Computed values

With optB86b-vdW, we obtain for Pd5InSb (P4/mmm, #123) a near-Fermi-level density of states (DOS, window half-width ≈ 0.2 eV) of 0.206 states/eV per atom. Calculations on AuAsS2 (Cm, #8) with rev-vdW-DF2 yield a near-Fermi-level density of states (DOS, window half-width ≈ 0.2 eV) of 0.159 states/eV per atom and an average v_F of 2.879 10⁵ m/s. Calculations on Ni2CuAl (I4/mmm, #139) with mBEEF yield a near-Fermi-level density of states (DOS, window half-width ≈ 0.2 eV) of 0.307 states/eV per atom and an average v_F of 7.063 10⁵ m/s. Measurements on DyIrSi3 (I4mm) find an ordered moment of 8.7 μB (for Dy, average moment, incommensurate modulated structure, 161Dy Mossbauer). Calculations on DyIrSi3 (I4mm, #107) with DFT-r2SCAN (remark: doubtful: the cells may be in different spin or electronic states, so their differences needn't come from the stated change) yield a near-Fermi-level density of states (DOS, window half-width ≈ 0.2 eV) of 1.280 states/eV per atom, a spin polarization near the Fermi level of -81.50 % and a highest spin moment of any atom of 4.531 Bohr magnetons. With LDA+SOC, we obtain for Y2PtPd (Fm-3m, #225) a near-Fermi-level density of states (DOS, window half-width ≈ 0.2 eV) of 0.588 states/eV per atom and an average v_F of 6.079 10⁵ m/s. Calculations on Ti2V3Pd (R-3m) (on the lattice of Ti2V3Ni) with DFT-HSE06 yield a near-Fermi-level density of states (DOS, window half-width ≈ 0.2 eV) of 0.580 states/eV per atom. With LDA (VWN), we obtain for Cu2NiPt (P4/mmm, #123) (same cell size and shape as Cu2NiCo) (remark: doubtful: the average over energy may be far from the value at the Fermi level itself, and can even change the other way) a near-Fermi-level density of states (DOS, window half-width ≈ 0.2 eV) of 0.984 states/eV per atom. Calculations on Ba2Cu3P (Pmm2) with MS0 yield a near-Fermi-level density of states (DOS, window half-width ≈ 0.2 eV) of 0.410 states/eV per atom.